Computed values

## Fe2CoAl2B2 (Cmmm), (010) surface
DFT-r2SCAN results
surface energy γ: 2.08 J m⁻²

## CsLiSO$_3$·2H$_2$O (Cm, #8), (111) surface
DFT-r2SCAN results
remark: may be polar
surface energy γ: 0.32 J m⁻²

## Mn$_2$B$_3$ (Cmcm, #63), (170) surface
DFT-r2SCAN results
surface energy γ: 1.93 J m⁻²

## Ca$_2$BiO$_6$As (Cmc2$_1$, #36), (130) surface
r2SCAN+rVV10 results
surface energy γ: 0.77 J m⁻²

## TbMg2 (P63/mmc), (10-12) surface
DFT-r2SCAN results
surface energy γ: 1.05 J m⁻²

## CoMgDy$_4$ (F$\bar{4}$3m, #216), (311) surface, NM calculation
DFT-r2SCAN results
surface energy γ: 1.15 J m⁻²

## Lu6Ni2Ga (Immm), (011) surface, no spin
DFT-r2SCAN results
surface energy γ: 1.36 J m⁻²

## ZrTi3 (P63/mmc), (10-11) surface
DFT-r2SCAN results
surface energy γ: 2.07 J m⁻²

## mercury(II) molybdate (HgMoO$_4$) (I4$_1$/a, #88), (123) surface
DFT-r2SCAN results
surface energy γ: 0.39 J m⁻²

## (C$_4$H$_4$N$_2$)(C$_2$I$_2$) (P$\bar{1}$, #2), (011) surface
r2SCAN+rVV10 results
surface energy γ: 0.14 J m⁻²

## clausthalite (lead selenide), (110) surface
r2SCAN+rVV10 results
surface energy γ: 0.48 J m⁻²

## NbTaMgBa$_3$O$_9$ (P3m1, #156), (11$\bar{2}$1) surface
DFT-r2SCAN results
surface energy γ: 1.19 J m⁻²

## L12 Co$_3$Ti (Pm$\bar{3}$m, #221), (111) surface
DFT-r2SCAN results
surface energy γ: 2.42 J m⁻²

## HgZn2Te3 (Cc), (22-1) surface
r2SCAN+rVV10 results
surface energy γ: 0.46 J m⁻²

## Ru$_6$NiTa$_5$ (Immm, #71), (121) surface, NM calculation
DFT-r2SCAN results
surface energy γ: 2.66 J m⁻²

## AlNaK$_2$O$_3$ (Cmme, #67), (010) surface
DFT-r2SCAN results
surface energy γ: 0.78 J m⁻²

## MgIn2GeN4 (I-42m), (001) surface
DFT-r2SCAN results
remark: may be polar
surface energy γ: 2.35 J m⁻²

## SnHgCs$_2$Se$_4$ (I$\bar{4}$2m, #121), (211) surface
DFT-r2SCAN results
surface energy γ: 0.26 J m⁻²

## half-Heusler NiScSb, (110) surface, NM calculation
DFT-r2SCAN results
surface energy γ: 1.52 J m⁻²

## AcFe2H6 (P6/mmm), (10-10) surface
DFT-r2SCAN results
surface energy γ: 1.16 J m⁻²

## Bi4SnTe7 (P-3m1), (10-11) surface
r2SCAN+rVV10 results
surface energy γ: 0.48 J m⁻²

## omega-phase zirconium, (30$\bar{3}$1) surface
DFT-r2SCAN results
surface energy γ: 1.93 J m⁻²
observed: Zr (α (hcp), P63/mmc): mean surface energy 1.9 J/m²

## AlCoGe (Pnma, #62), (212) surface
DFT-r2SCAN results
surface energy γ: 1.37 J m⁻²

## quartz (silica) (P3$_2$21, #154), (01$\bar{1}$1) surface
r2SCAN+rVV10 results
surface energy γ: 1.37 J m⁻²
observed: SiO2 (quartz, P3121): mean surface energy 0.78 J/m² (powder)

## In4GeSb2Te (I-42m), (211) surface
DFT-PBEsol results
surface energy γ: 0.48 J m⁻²

## Ta$_2$LaNaO$_7$ (I$\bar{4}$m2, #119), (001) surface
DFT-r2SCAN results
remark: may be polar
surface energy γ: 1.53 J m⁻²

## NdP$_5$ (P2$_1$/m, #11), (101) surface
DFT-r2SCAN results
surface energy γ: 0.80 J m⁻²

## half-Heusler IrZrSb, (110) surface
DFT-r2SCAN results
surface energy γ: 1.76 J m⁻²

## ZrNi4As2 (P42/mnm), (211) surface
DFT-r2SCAN results
surface energy γ: 1.52 J m⁻²

## Ta5B6 (Cmmm), (010) surface
DFT-r2SCAN results
surface energy γ: 3.94 J m⁻²

## FeAsO3 (Pnma), (001) surface
r2SCAN+U results
surface energy γ: 0.07 J m⁻²

## SnCo (P2$_1$3, #198), (201) surface, NM calculation
DFT-PBEsol results
surface energy γ: 1.35 J m⁻²